{"formula": "KMo₂O₅", "sg": "C2/m", "xc": "r²SCAN", "formation energy [eV/atom]": -2.05}
{"formula": "Mo₂Pd", "sg": "P2₁/m", "xc": "PBEsol", "formation energy [eV/atom]": 0.00}
{"formula": "CuZnSeCl", "sg": "Pmmn", "xc": "HSE06+D3", "formation energy [eV/atom]": -0.70}
{"formula": "Mg₁₁(CN₂)₉(OH)₂Cl₂", "sg": "P3̄m1", "xc": "r²SCAN+rVV10", "formation energy [eV/atom]": -1.00}
{"formula": "CoNi₂", "sg": "P3̄m1", "xc": "r²SCAN", "formation energy [eV/atom]": 0.01}
{"formula": "TiCuGe", "sg": "P6̄2m", "xc": "r²SCAN", "formation energy [eV/atom]": -0.46}
{"formula": "ScHf2Ti6N9", "sg": "R-3m", "xc": "r²SCAN", "formation energy [eV/atom]": -1.94}
{"formula": "Mn2TiN3", "sg": "I4/mmm", "xc": "r²SCAN", "formation energy [eV/atom]": -1.02}